Calculated properties

Q: What does MACE-MPA-0 (machine-learned potential) give for a neutral Zn self-interstitial (Zn_i) in Cd4Te5Zn (I-4) (vs. pure elements, 30 atoms/cell)?
A: The defect formation energy is 1.61 eV.

Q: What does DFT-LDA give for Au3Pt (P-6m2) (remark: doubtful)?
A: The density of states within about 0.4 eV of the Fermi level is 0.419 states/eV per atom.